DFT results

* Si, substitutional O dopant: r2SCAN with HSE06 band edges (remark: a less sure level) (0/-) acceptor level above the valence band 0.89 eV, (0/-) acceptor level below the conduction band 0.25 eV; vs lab value: Si (Fd-3m): defect level above the valence band 0.35 eV (for O, acceptor), defect level below the conduction band 0.16 eV (for O, acceptor (-/0), off-centre substitutional site)
* Sb substitutional at the S site of freestanding single-layer 1T-HfS2: rev-vdW-DF2 (remark: such values missed their lab check) (2+/+) double donor level above the valence band 0.19 eV, (2+/+) double donor level below the conduction band 1.03 eV, ε(+2/+1) vs. vacuum -6.33 eV, (+/0) donor level above the valence band 0.60 eV, (+/0) donor level below the conduction band 0.62 eV, ε(+1/0) vs. vacuum -5.92 eV
* free-standing GaS monolayer with an Cl adatom: rev-vdW-DF2 (remark: such values missed their lab check) (+/0) donor level above the valence band 1.08 eV, (+/0) donor level below the conduction band 1.35 eV, ε(+1/0) vs. vacuum -5.37 eV, (0/-) acceptor level above the valence band 1.28 eV, (0/-) acceptor level below the conduction band 1.15 eV, ε(0/-1) vs. vacuum -5.16 eV
* zinc-blende SiGe in F-43m, vacancy of Si, an ordered alloy, in its lowest form at each charge: r2SCAN (remark: the spin is unsure; not checked against measurements) (0/-) acceptor level above the valence band 0.29 eV, linear pressure coefficient of ε(0/-1) − E_VBM 25 meV/GPa, d(E_C − E_T)/dp, 0/-1 level -42 meV/GPa
* ZnTe, Sn-for-Zn substitution: G0W0 from r2SCAN + r2SCAN+rVV10 relaxation energies (remark: spin-orbit coupling matters here, and is left out; a charge may not be stable; not converged with the cell's size; not checked against measurements) (0/2-) transition level above the valence band 2.55 eV
* Ru atom dissolved interstitially in amorphous HfO2, mean over cells' lowest sites: DD-PBE0 on r2SCAN geometries (remark: not checked against measurements; a learned potential made the glass) (4+/3+) transition level above the valence band 2.01 eV, (3+/2+) triple donor level above the valence band 2.52 eV, (2+/+) double donor level above the valence band 3.47 eV, (+/0) donor level above the valence band 3.51 eV, (0/-) acceptor level above the valence band 4.80 eV
* AlSb, Na-for-Al substitution: DD-RSH-CAM (remark: spin-orbit coupling matters here, and is left out; may be too deep) (0/-) acceptor level above the valence band 0.44 eV, (0/-) acceptor level below the conduction band 1.36 eV, (-/2-) double acceptor level above the valence band 0.81 eV, (-/2-) double acceptor level below the conduction band 0.98 eV
* c-In2O3, Hf-for-In substitution, on the 24d site with 6 O neighbours at a mean 2.19 Å: DD-RSH-CAM + a hydrogenic model with r2SCAN's band mass (remark: spin-orbit coupling matters here, and is left out; less sure for a partly filled d or f shell; the host's gap may be too wide; this method missed its lab check) (+/0) donor level above the valence band 3.65 eV, (+/0) donor level below the conduction band 0.03 eV
* baddeleyite-type HfO2, Se-for-O substitution, on the O site with 4 Hf neighbours at a mean 2.20 Å, net spin 0 μB at charge +6 and 1 μB at charge +5, in a metastable form at charge +6: r2SCAN (remark: it has rearranged away from the named sites; one charge is never the lowest (negative U); an unsure charge correction; one charge would lose its carrier to a band; this method missed its lab check) (6+/5+) transition level above the valence band -0.36 eV, (6+/5+) transition level below the conduction band 4.95 eV
* 4H-SiC, interstitial W, net spin 1 μB at charge +1 and 0 μB at charge 0: HSE06 (+/0) donor level above the valence band 1.96 eV, (+/0) donor level below the conduction band 1.18 eV
* GaAs, vanadium-for-Ga substitution, net spin 2 μB at charge 0 and 3 μB at charge -1: DD-r2SCAN (0/-) acceptor level above the valence band 1.22 eV, (0/-) acceptor level below the conduction band 0.13 eV
* trigonal LiNbO3, Ti-for-Li substitution: DD-RSH-CAM (remark: less sure for a partly filled d or f shell; a charge may not be stable; this method missed its lab check) (2+/+) double donor level above the valence band 5.23 eV, (2+/+) double donor level below the conduction band 1.07 eV, (+/0) donor level above the valence band 5.23 eV, (+/0) donor level below the conduction band 1.06 eV
* 2H-WSe2, Ti-for-W substitution: HSE06 (remark: less sure for a partly filled d or f shell; a lower state may be missing; this method missed its lab check) (0/-) acceptor level above the valence band 0.27 eV, (0/-) acceptor level below the conduction band 1.24 eV
* beta-Ga2O3, interstitial N, net spin 1 μB at charge 0 and 0 μB at charge -1, in a metastable form at charge -1: DD-r2SCAN (0/-) acceptor level above the valence band 4.57 eV, (0/-) acceptor level below the conduction band 0.97 eV
* Y3Al5O12 garnet, N-for-O substitution: HSE06 (remark: the host's gap may be too narrow; not checked against measurements) (4+/2+) transition level above the valence band 1.62 eV, (4+/2+) transition level below the conduction band 4.67 eV, (2+/0) transition level above the valence band 1.67 eV, (2+/0) transition level below the conduction band 4.62 eV, (0/-) acceptor level above the valence band 2.74 eV, (0/-) acceptor level below the conduction band 3.56 eV
* In3AlAs4 in P-43m, #215, Ru-for-Al substitution, an ordered alloy: G0W0 from r2SCAN + r2SCAN+rVV10 relaxation energies (remark: spin-orbit coupling matters here, and is left out; less sure for a partly filled d or f shell; not converged with the cell's size; not checked against measurements) (+/0) donor level above the valence band 0.91 eV